1. tungsten(IV) sulfide, free-standing 2D crystal: LDA valence band maximum below the vacuum level 5.93 eV
2. ordered MgHf₀.₅Zr₀.₅RhGa (P4̄m2, tetragonal), P4̄m2 configuration, 100% heteroatomic pairs: r²SCAN+rVV10 density of electronic states g(E) within roughly 0.4 eV on either side of the Fermi level 0.422 states/eV per atom
3. GeP2O6F2 (P-3): r²SCAN+D3(BJ) calculated density 3.435 g/cm^3, average nearest-neighbor distance 1.548 Å, a-axis length 4.803 Å, lattice parameter c 6.499 Å, average distance from the Ge site to its 6 nearest neighbors 1.864 Å
4. Zr₃Co₃Zn₂Hg (Amm2, orthorhombic): HSE06 magnetic moment 0.39 μB/atom
5. Sc₄RhCo₂Hg (R3̄m, rhombohedral), (0001) biaxial strain, ε = +1.2%: r2SCAN density of electronic states g(E) within roughly 0.2 eV on either side of the Fermi level 0.656 states/eV per atom, spin polarization ratio near the Fermi energy -9.23 %, maximum local spin moment 1.649 Bohr magnetons
6. ordered Hf₀.₇₅Zr₀.₂₅S₂ (R3̄m, rhombohedral), +3.6% axial strain in the [11̄00] direction: r²SCAN+D3(BJ) average volume per atom 23.3 Å3/atom
7. AlGa3Te3Se (Cm): rev-vdW-DF2 (remark: doubtful: it relaxed to a cell whose proportions differ from the given one's by over 8%) reciprocal of the direction-averaged inverse hole effective mass 0.189 m_0
8. CSe2 (Cmce): r²SCAN+rVV10 onset of the high-absorption region (α ≥ 10/μm) 2.515 eV, R at 589 nm 25.58 %, n at 589 nm 3.046, extinction coefficient at 589 nm 0.002, n at 193 nm 1.355, extinction coefficient at 193 nm 0.517